At the r²SCAN molecular dynamics level, the O recoil in HfO₂ (hafnia) (monoclinic baddeleyite, a < b < c, β = 99°, PKA site CN = 3 (Hf), N = 192 atoms, T = 0 K, recoil angle ≈ 3° to [100] and 34° to a bonded neighbor's direction, O atom 2.8 Å ahead at impact parameter 1.1 Å) shows a max. KE of any other atom (E_PKA = 29.7 eV) of 5.2 eV.

According to r²SCAN molecular dynamics, the In recoil in InP (indium(III) phosphide) in F4̄3m, no. 216 (144-atom simulation box at 0 K, 4 bonded P neighbours, knock-on along [-1 -0.72 0.65] at 11° to the direction towards one of them, P atom 2.5 Å forward along the recoil axis and 0.5 Å off it) has a max. KE of any other atom (E_PKA = 17.2 eV) of 8.2 eV.